crystal & system & theory & remark & energy difference ΔE with respect to H at the surface adsorption site [eV] \\
\hline
H absorbed interstitially below the stepped Ir(211) surface & the most weakly bound atom of an adsorbed layer of 15.1 H atoms/nm² (11 per cell), with the others left on the surface, most stable site 2.15 to 4.3 Å deep & RPBE on rescaled rev-vdW-DF2 geometries & the same calculation in rev-vdW-DF2 missed its lab check on pure metals & 1.40 \\
subsurface interstitial H under the Si-terminated PtSi(011) surface & axes b < a < c, the most weakly bound atom of an adsorbed layer of 10.1 H atoms/nm² (8 per cell), with the others left on the surface, most stable site 2.37 to 4.73 Å deep & RPBE on rescaled rev-vdW-DF2 geometries & the same calculation in rev-vdW-DF2 missed its lab check on pure metals; reference state: metastable, as a structure with two adatoms bonded lies lower & 1.18 \\
subsurface interstitial H under the Ni-terminated δ-Ni2Si(100) surface & axes b < a < c, the most weakly bound atom of an adsorbed layer of 9.6 H atoms/nm² (5 per cell), with the others left on the surface, most stable site 2.15 to 4.3 Å deep & RPBE on rescaled rev-vdW-DF2 geometries & the same calculation in rev-vdW-DF2 missed its lab check on pure metals; reference state: metastable, as a structure with two adatoms bonded lies lower & 1.05 \\
H absorbed interstitially below the stepped Rh(211) surface & the most weakly bound atom of an adsorbed layer of 15.5 H atoms/nm² (11 per cell), with the others left on the surface, most stable site 2.15 to 4.3 Å deep & rev-vdW-DF2 & this method missed its lab check on pure metals & 0.65 \\